r2SCAN+rVV10 gives Zn2ScInAl2O8 (C2/m, no. 12) a ΔH_mix relative to ZnScAlO4 (Imma) and ZnInAlO4 (Imma) of 5.639 meV/atom.